Relaxed structures from a DFT study of interstitial Cu at the Ga core of the perfect 60° dislocation in GaAs (F-43m)

They can include metastable forms and reference structures, such as a clean host or a free molecule. Learned potentials proposed many of the starting structures, and made any amorphous part.

The defect in the dipole's cell (As288CuGa288, charge +1), relaxed in r2SCAN:
577
Lattice="18.9511 -19.7375 -0.8986 22.6495 19.7375 0.508 0 0 16.0337" pbc="T T T"
As 24.754 -0.46 -0.214
As 23.001 -3.721 0.018
Ga 18.332 -2.88 0.001
Ga 25.302 -2.887 0.026
Ga 23.173 -6.181 0.146
As 16.096 -3.753 0.088
As 20.651 -16.861 0.21
Ga 23.032 -16.025 0.207
As 23.193 -13.558 0.237
As 25.607 -10.275 0.233
Ga 20.928 -9.454 0.224
As 20.868 -6.996 0.165
As 27.955 -6.92 0.212
Ga 16.266 -6.192 0.224
As 30.339 -3.434 0.205
Ga 16.142 -16.025 0.271
As 16.284 -13.575 0.327
Ga 25.557 -12.767 0.253
Ga 18.589 -12.737 0.266
As 18.624 -10.284 0.267
Ga 27.952 -9.443 0.274
Ga 30.296 -5.999 0.279
Ga 14.071 -9.473 0.387
As 14.01 -7.053 0.391
Ga 11.639 -3.02 0.418
As 11.133 -0.646 0.386
As 11.784 -10.277 0.513
Ga 32.889 -2.765 0.485
Ga 9.469 -6.371 0.62
As 7.157 -7.056 0.722
As 9.465 -3.989 0.745
As 33.64 -0.368 0.746
As 40.421 -0.435 0.659
Ga 36.004 0.443 0.698
As 36.483 2.872 0.844
Ga 5.164 -2.859 0.876
Ga 1.199 0.442 1.044
Ga 32.124 4.006 1.038
Ga 34.447 7.059 0.967
As 5.705 -0.443 1.073
Ga 8.133 0.329 1.068
As 8.823 2.741 1.139
As 32.129 6.385 1.064
As 29.883 3.153 1.187
Ga 27.571 7.038 1.214
As 27.527 9.466 1.241
Ga 29.811 10.275 1.159
Ga 11.357 3.447 1.268
As 11.314 5.999 1.253
As 25.313 6.181 1.348
Ga 13.649 6.918 1.329
As 13.654 9.441 1.278
Ga 15.996 10.27 1.348
Ga 25.326 13.585 1.339
Ga 25.441 3.74 1.41
As 18.402 6.151 1.41
Ga 20.706 6.983 1.405
As 20.664 9.444 1.377
Ga 22.968 10.28 1.35
As 23.021 12.737 1.379
As 16.055 12.761 1.35
Ga 18.415 13.557 1.394
As 25.496 16.037 1.419
As 14.442 -0.544 1.548
As 16.25 2.833 1.466
As 23.206 2.857 1.508
Ga 18.551 3.685 1.496
As 18.609 16.025 1.451
Ga 20.988 16.865 1.462
Ga 16.671 0.385 1.672
As 21.346 -0.445 1.763
As 28.252 -0.362 1.777
Ga 23.596 0.418 1.757
Ga 30.316 0.841 1.761
As 19.513 -3.719 2.028
Ga 21.786 -2.885 1.993
As 26.593 -3.663 2.071
Ga 14.929 -2.929 2.074
Ga 28.931 -2.768 2.125
Ga 19.549 -16.02 2.223
Ga 22.045 -12.734 2.242
As 22.093 -10.269 2.23
Ga 24.423 -9.456 2.228
As 17.417 -7.014 2.229
As 24.384 -6.981 2.165
Ga 19.695 -6.173 2.162
Ga 26.709 -6.142 2.192
As 17.213 -16.88 2.26
As 19.715 -13.563 2.263
Ga 15.184 -12.726 2.344
As 29.116 -10.321 2.297
Ga 17.484 -9.458 2.276
As 31.471 -6.891 2.313
As 15.199 -10.293 2.375
Ga 12.868 -6.261 2.413
As 12.745 -3.85 2.401
Ga 10.637 -9.513 2.54
Ga 33.847 -6.129 2.454
As 34.01 -3.643 2.509
As 10.61 -7.118 2.598
Ga 36.449 -2.866 2.57
As 37.003 -0.44 2.705
Ga 39.375 0.425 2.686
Ga 32.557 0.704 2.69
Ga 6.069 -6.211 2.751
Ga 8.455 -3.097 2.792
As 6.152 -3.78 2.854
Ga 35.456 3.79 2.859
As 35.54 6.211 2.941
As 2.266 -0.418 3.045
As 33.166 3.061 2.971
As 9.043 -0.73 3.094
Ga 4.647 0.435 3.075
As 5.208 2.861 3.107
Ga 7.656 3.618 3.138
Ga 30.99 7.129 3.095
As 30.961 9.526 3.147
Ga 28.727 3.918 3.213
As 7.76 6.11 3.163
As 28.713 6.321 3.228
Ga 10.139 6.886 3.236
As 12.667 2.704 3.311
As 24.111 9.453 3.345
Ga 12.483 10.313 3.261
Ga 26.395 10.29 3.266
As 26.423 12.729 3.321
Ga 13.143 0.233 3.43
As 26.578 2.912 3.432
Ga 14.986 3.634 3.427
As 14.877 6.121 3.357
As 21.881 6.16 3.413
Ga 17.203 6.965 3.4
Ga 24.161 7.005 3.36
As 17.175 9.444 3.361
Ga 19.503 10.264 3.38
As 19.564 12.732 3.396
Ga 21.894 13.564 3.393
Ga 24.426 16.886 3.439
As 19.764 2.858 3.526
Ga 22.037 3.705 3.497
As 22.087 16.023 3.457
As 17.892 -0.447 3.727
Ga 20.148 0.41 3.725
Ga 27.048 0.504 3.736
As 24.827 -0.432 3.79
As 23.009 -3.71 4.026
Ga 18.331 -2.88 4.011
Ga 25.312 -2.871 4.03
As 16.096 -3.754 4.096
As 20.654 -16.861 4.218
Ga 23.033 -16.026 4.215
As 23.193 -13.56 4.245
As 25.606 -10.277 4.242
Ga 20.929 -9.452 4.232
As 20.872 -6.992 4.173
As 27.952 -6.925 4.219
Ga 16.266 -6.193 4.233
Ga 23.177 -6.173 4.153
As 30.324 -3.439 4.198
Ga 16.129 -16.03 4.271
As 16.279 -13.578 4.333
Ga 25.556 -12.769 4.262
Ga 18.585 -12.738 4.273
As 18.624 -10.284 4.275
Ga 27.951 -9.445 4.282
Ga 30.291 -5.998 4.284
Ga 14.07 -9.476 4.393
As 14.01 -7.055 4.399
Ga 11.64 -3.016 4.427
As 11.132 -0.642 4.395
As 11.785 -10.285 4.518
Ga 32.854 -2.738 4.496
Ga 9.471 -6.366 4.63
As 7.157 -7.046 4.733
As 40.437 -0.441 4.679
As 33.469 -0.31 4.696
Ga 35.893 0.451 4.686
As 9.466 -3.985 4.754
As 36.463 2.869 4.838
Ga 5.162 -2.86 4.884
Ga 32.14 3.967 5.005
Ga 34.446 7.05 4.964
As 5.701 -0.444 5.082
Ga 8.13 0.328 5.077
Ga 1.207 0.441 5.06
As 8.822 2.741 5.148
As 32.135 6.355 5.062
As 29.904 3.115 5.161
Ga 29.81 10.287 5.172
Ga 11.356 3.447 5.276
As 11.314 5.999 5.261
Ga 13.648 6.919 5.338
Ga 27.555 7.084 5.251
As 13.653 9.441 5.286
As 27.519 9.5 5.266
Ga 25.328 13.58 5.345
Ga 25.435 3.745 5.433
As 18.404 6.154 5.418
As 25.311 6.189 5.364
Ga 20.709 6.984 5.413
As 20.665 9.446 5.385
Ga 15.997 10.267 5.358
Ga 22.97 10.281 5.358
As 23.021 12.738 5.388
As 16.058 12.756 5.362
Ga 18.418 13.553 5.406
As 25.495 16.034 5.427
As 16.252 2.834 5.475
As 23.205 2.859 5.521
Ga 18.554 3.687 5.505
As 18.614 16.019 5.469
Ga 20.991 16.861 5.476
As 14.443 -0.543 5.557
Ga 16.671 0.386 5.683
As 21.365 -0.44 5.767
As 28.265 -0.362 5.795
Ga 23.621 0.421 5.751
As 19.516 -3.716 6.036
Ga 21.791 -2.881 6
As 26.596 -3.66 6.077
Ga 14.93 -2.928 6.082
Ga 28.937 -2.776 6.128
Ga 30.249 0.907 6.073
Ga 19.547 -16.02 6.227
Ga 22.044 -12.733 6.249
As 22.093 -10.268 6.238
Ga 24.423 -9.455 6.235
As 17.42 -7.011 6.237
As 24.385 -6.979 6.173
Ga 19.698 -6.17 6.169
Ga 26.71 -6.141 6.197
As 17.209 -16.881 6.259
As 19.714 -13.562 6.269
As 29.115 -10.322 6.305
Ga 17.486 -9.455 6.284
As 31.468 -6.892 6.318
Ga 15.188 -12.721 6.35
As 15.201 -10.289 6.382
Ga 12.869 -6.261 6.42
As 12.746 -3.849 6.409
Ga 10.639 -9.514 6.543
Ga 33.844 -6.128 6.458
As 33.999 -3.639 6.504
As 10.611 -7.118 6.605
Ga 36.437 -2.865 6.576
As 36.957 -0.432 6.678
Ga 39.349 0.426 6.679
Ga 32.553 0.741 6.747
Ga 6.069 -6.207 6.762
Ga 8.455 -3.095 6.801
As 6.153 -3.777 6.863
Ga 35.472 3.799 6.858
As 35.545 6.219 6.946
As 33.183 3.084 6.976
As 9.045 -0.729 7.103
As 2.265 -0.42 7.061
Ga 4.647 0.434 7.088
As 5.206 2.86 7.117
Ga 7.655 3.617 7.148
Ga 30.997 7.121 7.086
As 30.965 9.52 7.15
Ga 28.757 3.91 7.175
As 7.76 6.109 7.172
As 28.719 6.314 7.233
Ga 10.138 6.885 7.245
As 12.666 2.704 7.319
Ga 12.482 10.313 7.269
Ga 26.39 10.304 7.289
As 26.422 12.739 7.337
Ga 13.142 0.233 7.438
As 26.6 2.914 7.44
Ga 14.986 3.635 7.435
As 14.876 6.121 7.365
As 21.88 6.161 7.424
Ga 17.203 6.966 7.408
Ga 24.157 7.009 7.372
As 17.175 9.444 7.372
As 24.109 9.457 7.356
Ga 19.503 10.264 7.39
As 19.564 12.732 7.409
Ga 21.894 13.563 7.404
Ga 24.426 16.884 7.449
As 19.765 2.858 7.536
Ga 22.037 3.705 7.51
As 22.086 16.022 7.473
As 17.901 -0.444 7.734
Ga 20.162 0.412 7.731
As 24.825 -0.432 7.805
Ga 27.044 0.499 7.753
As 23.012 -3.708 8.034
Ga 18.335 -2.878 8.019
Ga 25.316 -2.87 8.037
As 16.099 -3.751 8.104
As 20.645 -16.861 8.226
Ga 23.029 -16.026 8.224
As 25.604 -10.278 8.25
Ga 20.931 -9.45 8.24
As 20.873 -6.99 8.182
As 27.949 -6.927 8.227
Ga 16.269 -6.19 8.24
Ga 23.179 -6.171 8.161
As 30.312 -3.451 8.211
Ga 16.147 -16.024 8.276
As 16.284 -13.572 8.339
As 23.19 -13.56 8.253
Ga 25.555 -12.769 8.27
Ga 18.59 -12.734 8.28
As 18.626 -10.28 8.283
Ga 27.949 -9.447 8.29
Ga 30.287 -6.01 8.292
Ga 14.074 -9.471 8.4
As 14.012 -7.051 8.407
Ga 11.64 -3.018 8.435
As 11.133 -0.644 8.403
As 11.788 -10.276 8.524
Ga 32.83 -2.796 8.505
Ga 9.472 -6.368 8.637
As 7.159 -7.05 8.741
As 33.513 -0.365 8.67
As 40.401 -0.433 8.685
Ga 35.932 0.461 8.696
As 9.466 -3.987 8.762
As 36.483 2.879 8.838
Ga 5.166 -2.859 8.893
Ga 32.152 3.993 8.997
Ga 34.453 7.06 8.967
As 5.709 -0.444 9.091
Ga 8.135 0.329 9.085
Ga 1.188 0.443 9.068
As 32.14 6.375 9.068
As 8.823 2.741 9.156
As 29.921 3.133 9.164
Ga 29.813 10.282 9.177
Ga 11.357 3.447 9.285
As 11.314 5.999 9.27
Ga 13.649 6.919 9.346
Ga 27.563 7.069 9.257
As 13.653 9.442 9.294
As 27.524 9.489 9.276
Ga 25.448 3.748 9.437
As 18.401 6.151 9.426
As 25.313 6.19 9.372
Ga 20.706 6.982 9.421
As 20.665 9.443 9.393
Ga 15.995 10.27 9.367
Ga 22.968 10.28 9.368
As 23.023 12.736 9.397
As 16.053 12.763 9.372
Ga 18.413 13.559 9.416
Ga 25.327 13.585 9.357
As 25.498 16.036 9.437
As 16.249 2.833 9.482
As 23.216 2.862 9.531
Ga 18.55 3.686 9.512
As 18.6 16.029 9.481
Ga 20.981 16.865 9.486
As 14.442 -0.544 9.563
Ga 16.671 0.385 9.687
As 21.371 -0.437 9.779
As 28.295 -0.349 9.815
Ga 23.629 0.425 9.768
As 19.52 -3.713 10.045
Ga 21.795 -2.878 10.009
As 26.597 -3.654 10.087
Ga 14.929 -2.928 10.09
Ga 28.937 -2.773 10.147
Ga 19.547 -16.018 10.239
As 22.094 -10.266 10.247
Ga 24.424 -9.453 10.244
As 17.423 -7.006 10.245
As 24.386 -6.976 10.181
Ga 19.701 -6.166 10.178
Ga 26.711 -6.138 10.206
Ga 30.248 0.963 10.155
As 17.203 -16.876 10.276
As 19.714 -13.56 10.279
Ga 22.045 -12.732 10.258
As 29.114 -10.323 10.314
Ga 17.491 -9.45 10.293
As 31.464 -6.894 10.329
Ga 15.201 -12.709 10.358
As 15.206 -10.28 10.39
Ga 12.869 -6.261 10.429
As 12.746 -3.85 10.418
Ga 33.839 -6.13 10.474
As 33.979 -3.635 10.531
Ga 10.642 -9.515 10.553
As 10.612 -7.119 10.614
Ga 36.42 -2.866 10.593
Ga 32.729 0.778 10.649
As 36.919 -0.424 10.719
Ga 39.338 0.433 10.704
Ga 6.07 -6.21 10.77
Ga 8.456 -3.097 10.809
As 6.153 -3.779 10.872
Ga 35.519 3.832 10.855
As 33.23 3.13 10.962
As 35.557 6.242 10.951
As 9.045 -0.73 11.112
As 2.269 -0.419 11.058
Ga 4.65 0.435 11.09
As 5.207 2.861 11.123
Ga 31.001 7.127 11.096
Ga 7.655 3.618 11.155
Ga 28.778 3.908 11.191
As 7.759 6.109 11.18
As 28.729 6.311 11.25
As 30.967 9.524 11.16
As 12.666 2.702 11.328
Ga 10.138 6.884 11.253
Ga 12.482 10.31 11.278
Ga 26.39 10.301 11.295
As 26.422 12.736 11.344
Ga 13.143 0.232 11.446
Ga 14.985 3.633 11.443
As 14.875 6.12 11.374
As 21.877 6.16 11.431
Ga 17.202 6.964 11.416
Ga 24.154 7.008 11.378
As 17.175 9.442 11.378
As 24.109 9.455 11.365
Ga 19.503 10.262 11.397
As 19.565 12.728 11.412
Ga 21.895 13.562 11.41
As 19.762 2.858 11.541
As 26.612 2.925 11.451
Ga 22.033 3.705 11.513
As 22.09 16.02 11.473
Ga 24.428 16.886 11.455
As 17.892 -0.447 11.739
Ga 20.15 0.411 11.733
As 24.847 -0.421 11.822
Ga 27.072 0.517 11.775
As 23.017 -3.703 12.043
Ga 18.332 -2.88 12.026
Ga 25.321 -2.862 12.049
As 16.096 -3.754 12.113
As 20.651 -16.86 12.234
Ga 23.032 -16.025 12.231
Ga 20.933 -9.447 12.249
As 20.876 -6.987 12.191
As 27.945 -6.928 12.237
Ga 16.266 -6.192 12.249
Ga 23.182 -6.167 12.171
As 30.29 -3.456 12.231
Ga 16.153 -16.012 12.298
As 23.192 -13.559 12.262
Ga 25.555 -12.769 12.278
Ga 18.593 -12.73 12.292
As 18.629 -10.277 12.292
As 25.604 -10.278 12.258
Ga 27.948 -9.449 12.299
Ga 30.282 -6.016 12.305
As 16.285 -13.563 12.352
Ga 14.071 -9.475 12.411
As 14.009 -7.055 12.416
Ga 11.64 -3.019 12.443
As 11.134 -0.644 12.412
As 11.785 -10.286 12.535
Ga 32.782 -2.779 12.518
Cu 31.161 0.957 12.491
Ga 9.471 -6.369 12.646
As 7.158 -7.051 12.75
As 40.433 -0.44 12.678
Ga 35.932 0.524 12.743
As 9.466 -3.988 12.771
As 33.373 -0.317 12.771
Ga 5.165 -2.859 12.901
As 36.471 2.921 12.868
Ga 32.155 3.973 13.011
Ga 34.454 7.048 12.983
As 5.705 -0.444 13.097
Ga 8.132 0.328 13.093
Ga 1.207 0.443 13.067
As 29.977 2.951 13.127
As 32.137 6.359 13.073
As 8.822 2.74 13.165
Ga 29.811 10.281 13.186
Ga 11.356 3.446 13.293
As 11.313 5.998 13.278
Ga 27.554 7.072 13.258
As 13.653 9.44 13.303
As 27.522 9.49 13.283
Ga 25.438 3.744 13.443
As 18.401 6.152 13.434
As 25.308 6.187 13.379
Ga 13.648 6.917 13.355
Ga 20.705 6.982 13.43
As 20.664 9.444 13.401
Ga 15.996 10.264 13.373
Ga 22.968 10.28 13.376
As 23.022 12.737 13.404
As 16.058 12.754 13.376
Ga 18.417 13.551 13.419
Ga 25.327 13.584 13.365
As 25.497 16.036 13.444
As 16.249 2.833 13.491
As 23.204 2.861 13.534
Ga 18.55 3.686 13.52
As 18.614 16.018 13.475
Ga 20.992 16.86 13.486
As 14.441 -0.546 13.573
Ga 16.67 0.384 13.697
As 21.35 -0.444 13.777
Ga 23.6 0.422 13.761
As 28.305 -0.324 13.87
Ga 21.789 -2.884 14.016
As 19.515 -3.717 14.053
As 26.601 -3.648 14.099
Ga 14.928 -2.93 14.099
Ga 19.552 -16.017 14.247
As 24.388 -6.974 14.191
Ga 19.698 -6.17 14.186
Ga 26.715 -6.134 14.219
Ga 28.942 -2.763 14.186
As 17.213 -16.877 14.285
As 19.717 -13.56 14.288
Ga 22.047 -12.731 14.267
As 22.096 -10.266 14.256
As 29.115 -10.322 14.322
Ga 17.488 -9.453 14.302
Ga 24.426 -9.452 14.253
As 17.42 -7.01 14.254
As 31.469 -6.893 14.337
Ga 15.195 -12.714 14.374
As 15.202 -10.284 14.401
Ga 12.866 -6.265 14.438
As 12.745 -3.853 14.426
Ga 33.845 -6.131 14.471
As 34.001 -3.639 14.506
Ga 10.635 -9.523 14.562
As 10.608 -7.126 14.622
Ga 36.442 -2.869 14.58
As 36.984 -0.437 14.691
Ga 39.374 0.429 14.685
Ga 6.069 -6.209 14.778
Ga 8.455 -3.097 14.817
Ga 30.193 0.855 14.818
As 6.152 -3.779 14.88
Ga 32.706 0.806 14.924
Ga 35.494 3.822 14.911
As 33.18 3.161 15.022
As 35.548 6.236 14.974
As 9.044 -0.73 15.12
As 2.267 -0.418 15.069
Ga 4.649 0.435 15.1
As 5.207 2.861 15.132
Ga 30.995 7.105 15.103
Ga 7.656 3.618 15.164
Ga 28.761 3.821 15.196
As 7.76 6.11 15.189
As 28.732 6.247 15.207
As 30.959 9.507 15.164
As 12.666 2.702 15.336
Ga 10.138 6.885 15.262
Ga 12.483 10.31 15.287
Ga 26.39 10.302 15.302
As 26.581 2.873 15.445
As 14.876 6.12 15.382
As 21.878 6.16 15.439
Ga 17.202 6.964 15.425
Ga 24.154 7.008 15.386
As 17.175 9.442 15.387
As 24.108 9.455 15.372
Ga 19.503 10.262 15.406
As 19.565 12.729 15.422
As 26.421 12.737 15.352
Ga 21.894 13.563 15.418
Ga 13.142 0.232 15.455
As 19.761 2.857 15.55
Ga 14.985 3.633 15.452
Ga 22.032 3.704 15.523
As 22.089 16.021 15.483
Ga 24.427 16.886 15.463
As 17.894 -0.447 15.749
Ga 20.152 0.411 15.744
Ga 26.963 0.441 15.782
